Simulation summary

compound  space group  case  method  formation enthalpy [eV per atom]
trigonal BiS9  P321  no spin  r²SCAN  0.0
EuTiN2  Pmmn  -  r²SCAN  -1.7